First-principles data

Task: estimate the r²SCAN result for Na5InO4 (Pmmn).
Answer: volume 15 A^3/atom

Q: What does PBE give for Ru2TbGe2 (I4/mmm, No. 139) (remark: 4f moments left out)?
A: The magnetic moment per atom is 0.0 Bohr magnetons per atom.

Q: What does r2SCAN+rVV10 give for Na3SbSe3 (P2_13, No. 198)?
A: The theoretical band gap is 2.3 eV.

Task: estimate the r²SCAN result for HgIr (P4/mmm, No. 123).
Answer: volume 17 A^3/atom

Q: What does r²SCAN give for rock-salt TaC (Fm-3m)?
A: The theoretical density is 14.43 g/cm³, the ΔE vs. competing phases is -32 meV per atom, the cohesive energy is 8.47 eV per atom and the total DOS at the Fermi energy is 0.30 per eV per atom.
As measured, TaC (Fm-3m) has a density of 14.5 g/cm³ (fcc) and a cohesive energy of 8.49 eV per atom (NaCl type).

Task: estimate the PBE result for EuB2C2 (I4/mcm, No. 140).
Answer: compression modulus 140 GPa

Q: What does r2SCANh give for Cu2Li4Se3 (Imm2, No. 44)?
A: The theoretical smallest direct band-gap energy Eg,dir is 2.31 eV and the theoretical density is 4.31 g/cm³.

Task: estimate the r2SCAN+rVV10 result for SnZnNa2Se4 (I-4, No. 82).
Answer: magnetic moment per atom 0.0 Bohr magnetons per atom

Q: What does r2SCAN+rVV10 give for CuFe3KAs4 (P2, No. 3)?
A: The theoretical density is 4.61 g/cm³, the ΔE vs. competing phases is 124 meV per atom, the cohesive energy is 3.69 eV per atom and the total DOS at the Fermi energy is 0.46 per eV per atom.

Q: What does r2SCAN+rVV10 give for HfKO2F (P4/mmm, No. 123)?
A: The theoretical density is 6.33 g/cm³ and the cohesive energy is 6.22 eV per atom.

Task: estimate the r2SCAN+U result for CrAsO3 (P6_3mc, No. 186).
Answer: theoretical density 4.45 g/cm³ and ΔE vs. competing phases 77 meV per atom

Q: What does r²SCAN give for MnCaGe (P6_3/mmc, No. 194)?
A: The magnetic moment per atom is 0.0 Bohr magnetons per atom.

Task: estimate the HSE06 result for Y2CI2 (P-3m1, No. 164).
Answer: theoretical band gap 1.1 eV

Q: What does HSE06 give for Hf2SrBaO6 (Pmma, No. 51)?
A: The theoretical band gap is 5.5 eV.

Task: estimate the r²SCAN result for Ag4Lu4O9 (Pm, No. 6).
Answer: maximum on-site magnetic moment 0.70 μ_B, μ0M 0.00 T and energy by which FM order is favored over the best competing order -19 meV per magnetic atom

Task: estimate the r²SCAN result for L10 CoNi (P4/mmm).
Answer: theoretical density 9.19 g/cm³, ΔE vs. competing phases 3 meV per atom, cohesive energy 4.70 eV per atom and total DOS at the Fermi energy 0.62 per eV per atom